First-principles data

## Ba3HfTa4O15 (Pc), (010) surface
DFT (r2SCAN) results
γ_surf: 1.3 J/m^2

## BiRe2O6(501) slab (C2/c)
DFT (r2SCAN) results
γ_surf: 1.3 J/m^2

## LaTe5(041) slab (Cmcm)
r²SCAN+D4 results
γ_surf: 0.2 J/m^2

## Al4SbP3(210) slab (P-43m)
DFT (r2SCAN) results
remark: may be polar
γ_surf: 1.2 J/m^2

## NaHg7(111) slab (Fm-3m), alternative termination
DFT (r2SCAN) results
γ_surf: 0.3 J/m^2

## Hg4SeS3(210) slab (P-43m)
r²SCAN+rVV10 results
γ_surf: 0.4 J/m^2

## Ca3GaAs3(100) slab (Pnma)
DFT (r2SCAN) results
γ_surf: 0.5 J/m^2

## Ho5Tl2Sb2(100) slab (Cmce)
DFT (r2SCAN) results
γ_surf: 0.8 J/m^2